DFT results

r²SCAN run on Ag2ZnSnS4 (silver zinc tin sulfide) (I-42m) finished: magnetic moment = 0.00 μ_B/atom
r²SCAN run on KTeOF5 (P4/nmm) finished: magnetic moment = 0.00 μ_B/atom
r2SCAN+rVV10 run on Sr3AlN3 (strontium aluminum nitride) (Cmce) finished: magnetic moment = 0.00 μ_B/atom
GGA-PBEsol run on La2PF2 (P-3m1) finished: magnetic moment = 0.00 μ_B/atom